Simulation summary

## Sr₂MgReO₆ (20-1) surface (C2/m), top layer Mg, then SrO₂
r2SCAN results
work function Φ: 2.66 eV

## PtPS (Pbcn)
r2SCAN+rVV10 results
single-layer electron affinity: 4.04 eV
layer thickness between outermost atomic planes: 4.21 Å
center-to-center distance between adjacent layers in the bulk: 6.96 Å
shortest distance between atoms in adjacent layers: 3.47 Å

## BiSe₂ (C2/m), F_Se center, 4i site at (0.31, 0, 0.38)
HSE06 results
E(+1/0) - E_VBM: 0.79 eV
E_CBM - E(+1/0): 0.00 eV

## Sr₂InTaO₆ (C2/m), Co_Ta center
r2SCAN with HSE06 band edges results
E_ZPL (electron capture, initial charge -1): 3.15 eV
Franck-Condon shift dFC for capture of an electron by a center of charge -1: 0.71 eV
average vibrational quantum for electron capture by a centre of charge -1: 72 meV
Huang–Rhys factor (lower bound) for electron capture in the -1 charge state: 9.8
classical barrier height Eb for radiationless electron capture at defect charge -1: 2.09 eV
PL peak position for radiative electron capture by the -1 charge state: 2.44 eV

## ThCr₂Ge₂ (101) surface (I4/mmm), top layer half a plane of Th, then Cr
r2SCAN results
surface formation energy: 1.81 J/m2

## C₁₈H₁₄CuN₈ (010) surface (P-1), top layer N, then C (out of CH), N, H, H, C, C, H (out of CH), C, C, CNH, H, C and C
r2SCAN+rVV10 results
calculated surface bandgap Eg: 1.52 eV

## brannerite-type MgV₂O₆, N_O center, 4i site at (0.31, 0, 0.44)
r2SCAN with HSE06 band edges results
E(+3/+2) - E_VBM: 1.67 eV
E_CBM - E(+3/+2): 2.49 eV

## BaSrMn2O6 (P63/mmc), (10-12) surface, ending in half a plane of O over Mn
r2SCAN+U results
calculated surface bandgap Eg: 1.51 eV

## TmFe₂O₄ (10-14) surface (R-3m), top layer O, then FeO
r2SCAN results
outward displacement of the outermost O atoms relative to the slab centre: -0.33 Å

## monoclinic ZrO₂, Sc_Zr–Ta_Zr
PBE0 results
remark: the host may rearrange around Sc_Zr(+1)
E_bind for Sc_Zr[+1] + Ta_Zr[+1] -> (Sc_Zr-Ta_Zr)[+2] (isolated defects minus complex): -0.02 eV

## Y₃AlO₆ (Cmc2₁), Mg_Y center, at (0.19, 0.39, 0.04) on the 8b Wyckoff position
HSE06 results
E(+1/-1) - E_VBM: 1.22 eV
E_CBM - E(+1/-1): 4.85 eV

## A15 Cr₃Si, (Cr_Si + Si_Cr) defect complex, charge: 0
r2SCAN results
antisite pair formation energy (nearby sites): 2.66 eV

## ZrSiO₄ (I4₁/amd), Oᵢ center, in the growth limit that most favours this defect
r2SCAN with HSE06 band edges results
remark: further charges may be stable
E_form at the VBM (q = +2): 2.48 eV
E_form at the VBM (q = +1): 2.71 eV
E_form at the VBM (q = 0): 3.68 eV
E_form at the VBM (q = -1): 6.77 eV
E_form at the VBM (q = -2): 9.84 eV

## Fe₂TiO₅ (C2/c)
r2SCAN+U results
nearest-neighbour bond length d(Fe–O): 1.89 Å
nearest-neighbour bond length d(Ti–O): 1.95 Å

## CuVO₃ (Im-3), Va_Cu[0] center, 2a position, fractional coordinates 0, 0, 0, copper-rich environment
r2SCAN results
remark: Another defect let the crystal relax to a form that is 4 meV per atom lower, so the crystal may be unstable, though in a metal so small a gain may come from the sampling of k-points
energy of formation with atoms fixed at their unrelaxed positions: -0.39 eV
change in total magnetization: 1 μ_B

## Zn₃TeSe₂ (010) surface (Cc), top layer ZnTeSe, then Zn
r2SCAN+rVV10 results
isotropic part of the surface stress tensor (positive for tension): 0.5 N/m